Computed values

InGeTaS5(101) surface (space group P-1, #2) (terminated by 3 S over InS2, from the bulk band edges) was studied in hybrid DFT (HSE06), where its EA equals 5.29 eV.

Cu2ZnSiTe2Se2(001) surface (space group C2, #5) (terminated by a half-occupied layer of Zn over Te, from the bulk band edges) was studied in DFT (r2SCAN), where its EA equals 4.20 eV.

Within hybrid DFT (HSE06), Ba6ZrO8(111) surface (space group Fm-3m, #225) (terminated by a half-occupied layer of Ba over O, from the bulk band edges) is found to have an EA of -1.38 eV.

Within hybrid DFT (HSE06), Y4Zr3O12(01-1) surface (space group P-1, #2) (terminated by O over O, O, O and O, from the bulk band edges) is found to have an EA of 1.32 eV.

Within r2SCAN+rVV10, Hg2ZnTe3(101) surface (space group Cc, #9) (terminated by Te over Hg2ZnTe, from the bulk band edges) is found to have an EA of 4.91 eV.

CaFe4O6(001) surface (space group Cmcm, #63) (terminated by a half-occupied layer of O over Fe, from the bulk band edges) was studied in hybrid DFT (HSE06), where its EA equals 3.25 eV.

Within DFT (r2SCAN), Na2MgCl4(010) surface (space group Pbam, #55) (terminated by Cl over Na, from the bulk band edges) is found to have an EA of 1.44 eV.

C6H8Ag2N4O6S(11-1) surface (space group P-1, #2) (terminated by H (out of HO2) over CNO, 2 H, 2 O (out of HO2) and AgH, from the bulk band edges) was studied in hybrid DFT (HSE06), where its EA equals 4.19 eV.

Within hybrid DFT (HSE06), the (001) surface plane of diopside (calcium magnesium disilicate) (space group C2/c, #15) (terminated by a half-occupied layer of O over O, from the bulk band edges) is found to have an EA of 1.31 eV.

The (010) surface plane of löllingite (iron diarsenide) (terminated by As over Fe, from the bulk band edges) was studied in DFT (r2SCAN), where its EA equals 5.04 eV.

The (11-20) surface of ScWN3 (space group R3c) (ending in half a plane of N over half a plane of N and N, from the bulk band edges) was studied in DFT (r2SCAN), where its EA equals 4.65 eV.

The (100) surface of SeO2 (space group P42/mbc) (ending in O over SeO2, from the bulk band edges) was studied in r2SCAN+rVV10, where its EA equals 4.47 eV.

Within hybrid DFT (HSE06), C3H6N7NaO2(11-2) surface (space group C2/c, #15) (terminated by H (out of CH2NO2) over N (out of HN2), N, C (out of CN2), CN, 2 N (out of CN2), HN (out of HN2), CNO (out of CH2NO2), Na2H5 (out of Na2H6), CH2NO2, HN2, N, CN2, CN, CN, CN2, N, HN2, CH2NO2 and Na2H6, from the bulk band edges) is found to have an EA of 2.11 eV.

Within r2SCAN+rVV10, Cd7ZnTe8(210) surface (space group F-43m, #216) (terminated by 2 Te (out of 3 Te) over Cd3Zn, from the bulk band edges) is found to have an EA of 4.66 eV.

Ba2ZnGe2O7(101) surface (space group P-421m, #113) (terminated by O (out of GeO) over Ba, 2 O, Ge (out of GeO) and ZnO, from the bulk band edges) was studied in hybrid DFT (HSE06), where its EA equals 1.62 eV.

Within hybrid DFT (HSE06), Al2Te2Se(130) surface (space group Imm2, #44) (terminated by Al over Te, from the bulk band edges) is found to have an EA of 4.13 eV.

Within DFT (r2SCAN), the (110) surface of K2CdPb (space group Cmcm) (ending in K over Pb, from the bulk band edges) is found to have an EA of 2.05 eV.

Within r2SCAN+U, the (010) surface of CoMn(PO4)2 (space group P21/m) (ending in 2 O over CoMnP2O4, from the bulk band edges) is found to have an EA of 7.18 eV.

The (11-1) surface of Cu2InGaTe2Se2 (space group C2) (ending in Cu over Te, from the bulk band edges) was studied in hybrid DFT (HSE06), where its EA equals 4.25 eV.

Within hybrid DFT (HSE06), the (11-22) surface of SiO2 (space group P6222) (ending in O over Si, from the bulk band edges) is found to have an EA of 2.44 eV. In the lab, SiO2 (phase not stated) shows an electron affinity of 0.9 eV.

Within hybrid DFT (HSE06), CsLa2CuSe4(001) surface (space group Cmcm, #63) (terminated by a half-occupied layer of CsCuSe over Se, from the bulk band edges) is found to have an EA of 3.20 eV.

δ-gadolinium disilicate(010) surface (space group Pnma, #62) (terminated by Gd over 2 O, from the bulk band edges) was studied in hybrid DFT (HSE06), where its EA equals -1.78 eV.

FeAl2(111) surface (space group Fddd, #70) (terminated by Al over Al and Fe, from the bulk band edges) was studied in DFT (r2SCAN), where its EA equals 3.91 eV.

Within hybrid DFT (HSE06), the (001) surface of Ba3Ge2B6O16 (space group P-1) (ending in O over Ge, O, O and O, from the bulk band edges) is found to have an EA of 4.75 eV.